Computed values

r²SCAN predicts that the (211) surface of Gd2Ru2O7 [Fd-3m] (on: cation) has a ΔE_ads(H₂O) at a metal/metalloid cation site of -1.55 eV. r2SCAN+U with 3 eV on V gives the (101̄4) face of calcium vanadium oxide (CaVO₂) [R3̄m] (on: cation, u: V 3) (remark: with the H2O split) a ΔE_ads(H₂O) at a metal/metalloid cation site of -1.01 eV and a ΔΔE_ads(CO − H₂O) at a metal/metalloid ion site of 0.24 eV. r2SCAN+U gives the (112̄0) face of indium vanadium oxide (In₃VO₆) [R3̄] (remark: with the H2O split) a ΔE_ads(H₂O) at a metal/metalloid cation site of -1.27 eV and a ΔΔE_ads(CO − H₂O) at a metal/metalloid ion site of 0.89 eV. r2SCAN+U gives the (001) face of manganese vanadium oxide (Mn₂VO₅) [Pnma] (on: cation) a ΔE_ads(H₂O) at a metal/metalloid cation site of -0.97 eV, a ΔE_ads(NH₃) at a metal/metalloid cation site of -1.17 eV and a ΔΔE_ads(H₂O − NH₃) at a metal/metalloid ion site of 0.20 eV. r²SCAN predicts that the (001) surface of alpha-Y2Si2O7 [P-1] has a ΔE_ads(H₂O) at a metal/metalloid cation site of -1.09 eV, a ΔE_ads(NH₃) at a metal/metalloid cation site of -1.08 eV and a ΔΔE_ads(H₂O − NH₃) at a metal/metalloid ion site of -0.01 eV. r2SCAN+U gives the (100) surface of MgVO3 [Pnma] (on: cation) (remark: with the H2O split) a ΔE_ads(H₂O) at a metal/metalloid cation site of -1.75 eV and a ΔΔE_ads(CO − H₂O) at a metal/metalloid ion site of 1.24 eV. r²SCAN predicts that the (01-12) surface of ScCrO3 [R-3] (on: cation) (remark: with the H2O split) has a ΔE_ads(H₂O) at a metal/metalloid cation site of -1.41 eV and a ΔΔE_ads(H₂O − NH₃) at a metal/metalloid ion site of -0.12 eV. r²SCAN gives the (001) face of barium iron oxide (Ba₃Fe₂O₆) [I4/mmm] (remark: with the H2O split) a ΔE_ads(H₂O) at a metal/metalloid cation site of -0.79 eV and a ΔΔE_ads(H₂O − NH₃) at a metal/metalloid ion site of -0.37 eV. r²SCAN gives the (11-1) surface of Al2Si2O7 [C2/c] (remark: with the H2O split) a ΔE_ads(H₂O) at a metal/metalloid cation site of -1.59 eV and a ΔΔE_ads(H₂O − NH₃) at a metal/metalloid ion site of -0.10 eV. r2SCAN+U gives the (0001) face of gallium vanadium oxide (Ga₄V₂O₉) [P3̄c1] (remark: with the H2O split) a ΔE_ads(H₂O) at a metal/metalloid cation site of -1.46 eV and a ΔΔE_ads(CO − H₂O) at a metal/metalloid ion site of 1.01 eV. r²SCAN predicts that the (101̄) face of monoclinic Sr₂SiO₄ (remark: with the H2O split) has a ΔE_ads(H₂O) at a metal/metalloid cation site of -1.84 eV and a ΔΔE_ads(CO − H₂O) at a metal/metalloid ion site of 1.56 eV. r2SCAN+U predicts that the (001) face of hafnium vanadium oxide (HfV₂O₆) [C2/m] has a ΔE_ads(H₂O) at a metal/metalloid cation site of -0.70 eV, a ΔE_ads(CO) at a metal/metalloid cation site of -0.56 eV and a ΔΔE_ads(CO − H₂O) at a metal/metalloid ion site of 0.13 eV. r²SCAN predicts that the (121) face of perovskite InCrO₃ (remark: with the H2O split) has a ΔE_ads(H₂O) at a metal/metalloid cation site of -2.01 eV and a ΔΔE_ads(H₂O − NH₃) at a metal/metalloid ion site of -0.35 eV. r²SCAN gives the (100) face of NiTeO₄ [P2₁/c] (on: cation) a ΔE_ads(H₂O) at a metal/metalloid cation site of -1.59 eV, a ΔE_ads(NH₃) at a metal/metalloid cation site of -1.76 eV and a ΔΔE_ads(H₂O − NH₃) at a metal/metalloid ion site of 0.17 eV. r2SCAN+U gives the (103̄) face of sodium nickel oxide (Na₂Ni₃O₅) [P1̄] a ΔE_ads(H₂O) at a metal/metalloid cation site of -0.75 eV, a ΔE_ads(CO) at a metal/metalloid cation site of -0.51 eV and a ΔΔE_ads(CO − H₂O) at a metal/metalloid ion site of 0.23 eV. r2SCAN+U predicts that the (100) surface of spinel CoFe2O4 [Fd-3m] has a ΔE_ads(H₂O) at a metal/metalloid cation site of -1.50 eV and a ΔE_ads(NH₃) at a metal/metalloid cation site of -1.37 eV. r²SCAN predicts that the (0001) surface of BaGeTeO6 [P-6c2] has a ΔE_ads(H₂O) at a metal/metalloid cation site of -1.12 eV, a ΔE_ads(NH₃) at a metal/metalloid cation site of -0.87 eV and a ΔΔE_ads(H₂O − NH₃) at a metal/metalloid ion site of -0.25 eV. r2SCAN+U predicts that the (010) face of yttrium tungsten oxide (YWO₄) [Cmmm] has a ΔE_ads(H₂O) at a metal/metalloid cation site of -1.13 eV, a ΔE_ads(NH₃) at a metal/metalloid cation site of -1.10 eV and a ΔΔE_ads(H₂O − NH₃) at a metal/metalloid ion site of -0.03 eV. r2SCAN+U gives the (110) face of iron aluminum titanium oxide (FeAlTiO₅) [Cmc2₁] (remark: with the H2O split) a ΔE_ads(H₂O) at a metal/metalloid cation site of -1.28 eV and a ΔΔE_ads(CO − H₂O) at a metal/metalloid ion site of 0.77 eV. r2SCAN+U predicts that the (010) face of lanthanum molybdenum oxide (La₂Mo₂O₇) [Pnnm] (remark: with the H2O split) has a ΔE_ads(H₂O) at a metal/metalloid cation site of -1.13 eV and a ΔΔE_ads(H₂O − NH₃) at a metal/metalloid ion site of -0.26 eV. r2SCAN+U predicts that the (101̄) face of CoMn(PO₄)₂ [P2₁/m] has a ΔE_ads(H₂O) at a metal/metalloid cation site of -1.42 eV, a ΔE_ads(NH₃) at a metal/metalloid cation site of -1.63 eV and a ΔΔE_ads(H₂O − NH₃) at a metal/metalloid ion site of 0.21 eV. r2SCAN+U predicts that the (311̄) face of calcium manganese oxide (Ca₂Mn₃O₈) [C2/m] (remark: with the H2O split) has a ΔE_ads(H₂O) at a metal/metalloid cation site of -1.34 eV and a ΔΔE_ads(H₂O − NH₃) at a metal/metalloid ion site of -0.10 eV. r²SCAN gives the (101) face of lead platinum oxide (Pb₂PtO₆) [Pnnm] a ΔE_ads(H₂O) at a metal/metalloid cation site of -1.27 eV, a ΔE_ads(NH₃) at a metal/metalloid cation site of -1.54 eV and a ΔΔE_ads(H₂O − NH₃) at a metal/metalloid ion site of 0.27 eV. r2SCAN+U predicts that the (100) surface of Na3CoO3 [P-1] (remark: with the H2O split) has a ΔE_ads(H₂O) at a metal/metalloid cation site of -1.50 eV and a ΔΔE_ads(H₂O − NH₃) at a metal/metalloid ion site of -0.72 eV. r2SCAN+U with 4 eV on V predicts that the (010) surface of In2V2O7 [C2/m] (on: cation, u: V 4) has a ΔE_ads(H₂O) at a metal/metalloid cation site of -0.64 eV, a ΔE_ads(NH₃) at a metal/metalloid cation site of -0.61 eV and a ΔΔE_ads(H₂O − NH₃) at a metal/metalloid ion site of -0.03 eV. r2SCAN+U gives the (010) surface of ferberite (FeWO4) [P2/c] a ΔE_ads(H₂O) at a metal/metalloid cation site of -0.88 eV, a ΔE_ads(NH₃) at a metal/metalloid cation site of -1.11 eV and a ΔΔE_ads(H₂O − NH₃) at a metal/metalloid ion site of 0.23 eV. r²SCAN gives the (311̄) face of strontium calcium oxide (SrCa₃O₄) [C2/m] (remark: with the H2O split) a ΔE_ads(H₂O) at a metal/metalloid cation site of -1.28 eV and a ΔΔE_ads(H₂O − NH₃) at a metal/metalloid ion site of -0.75 eV. r2SCAN+U gives the (001) face of lithium cobalt tungsten oxide (Li₂CoW₂O₈) [P1̄] a ΔE_ads(H₂O) at a metal/metalloid cation site of -0.85 eV, a ΔE_ads(CO) at a metal/metalloid cation site of -0.31 eV and a ΔΔE_ads(CO − H₂O) at a metal/metalloid ion site of 0.54 eV. r²SCAN predicts that the (010) surface of NaV4O8 [Cm] has a ΔE_ads(H₂O) at a metal/metalloid cation site of -0.82 eV, a ΔE_ads(NH₃) at a metal/metalloid cation site of -0.79 eV and a ΔΔE_ads(H₂O − NH₃) at a metal/metalloid ion site of -0.03 eV. r2SCAN+U predicts that the (101̄4) face of rhombohedral LaFeO₃ (remark: with the H2O split) has a ΔE_ads(H₂O) at a metal/metalloid cation site of -1.60 eV and a ΔΔE_ads(CO − H₂O) at a metal/metalloid ion site of 1.29 eV. r²SCAN predicts that the (110) surface of K2MgMoO2(AsO4)2 [P1] (on: cation) has a ΔE_ads(H₂O) at a metal/metalloid cation site of -1.23 eV, a ΔE_ads(NH₃) at a metal/metalloid cation site of -1.29 eV and a ΔΔE_ads(H₂O − NH₃) at a metal/metalloid ion site of 0.06 eV. r2SCAN+U predicts that the (100) surface of AlV3O9 [C2/c] has a ΔE_ads(H₂O) at a metal/metalloid cation site of -1.41 eV, a ΔE_ads(NH₃) at a metal/metalloid cation site of -1.72 eV and a ΔΔE_ads(H₂O − NH₃) at a metal/metalloid ion site of 0.31 eV.